Simulation summary

Calculations on the 197Au Mössbauer spectrum of Zr6CuAu [Pm-3] with r2SCAN meta-GGA yield a nuclear quadrupole splitting of Au of 0.00 mm/s.

With r2SCAN meta-GGA, we obtain for the Mössbauer signal from 197Au nuclei in Ta6NiAu [Pm-3] a nuclear quadrupole splitting of Au of 0.00 mm/s.

With r2SCAN meta-GGA, we obtain for the Mössbauer signal from 197Au nuclei in PdPtAuIn [F-43m] a nuclear quadrupole splitting of Au of 0.00 mm/s.

With r2SCAN meta-GGA, we obtain for the Mössbauer signal from 197Au nuclei in L21 LuAu2In a nuclear quadrupole splitting of Au of 0.00 mm/s.

Calculations on the Mössbauer signal from 197Au nuclei in Pd7Au [Fm-3m] with r2SCAN meta-GGA yield a nuclear quadrupole splitting of Au of 0.00 mm/s.

Calculations on the Mössbauer signal from 197Au nuclei in LaMgAuGa [F-43m] with r2SCAN meta-GGA yield a nuclear quadrupole splitting of Au of 0.00 mm/s.

Calculations on the 197Au Mössbauer spectrum of MnAuSn [F-43m] with r2SCAN meta-GGA yield a nuclear quadrupole splitting of Au of 0.00 mm/s.

Calculations on the Mössbauer signal from 197Au nuclei in SrLaAuIn [F-43m] with r2SCAN meta-GGA yield a nuclear quadrupole splitting of Au of 0.00 mm/s.

Calculations on the 197Au Mössbauer spectrum of NiAuSn [F-43m] with r2SCAN meta-GGA yield a nuclear quadrupole splitting of Au of 0.00 mm/s.

Calculations on the Mössbauer signal from 197Au nuclei in Ni3AuC [Pm-3m] with r2SCAN meta-GGA yield a nuclear quadrupole splitting of Au of 0.00 mm/s.

Calculations on the Mössbauer signal from 197Au nuclei in PdCuAuIn [F-43m] with r2SCAN meta-GGA yield a nuclear quadrupole splitting of Au of 0.00 mm/s.

With r2SCAN meta-GGA, we obtain for the Mössbauer signal from 197Au nuclei in MnCuAuZn [F-43m] a nuclear quadrupole splitting of Au of 0.00 mm/s.